Computed values

Co1 Ni1 Rh2 Ti4 [#123] by PBEsol → near-Fermi-level density of states (DOS, window half-width ≈ 0.4 eV) 1.187 states/eV per atom, spin polarization near E_F 3.63 %, maximum local spin moment 0.887 Bohr magnetons
palladium monotelluride [#84], neutral tellurium antisite on the palladium site (site 2 of 3), 32-atom host supercell by PBEsol → near-Fermi-level density of states (DOS, window half-width ≈ 0.4 eV) 0.357 states/eV per atom